DFT results

compound  space group  theory  remark  result
Th2SiGeSe2  Immm  rMS-RPBEl  doubtful: it includes the strain energy of another functional's geometry  energy of mixing ΔE_mix (reference states: ThSiSe and ThGeSe, both in space group I4/mmm) 2.929 meV per atom
calcium cobalt fluoride (CaCoF6)  No. 166  mBEEF  -  largest atomic spin magnetic moment 3.392 μ_B
Pt2TaS3Te3  No. 8  rVV10  -  enthalpy of formation -0.45 eV per atom
tantalum germanide (TaGe)  No. 187  PET-OMAD-S (machine-learned potential)  -  volume 16.4 A^3/atom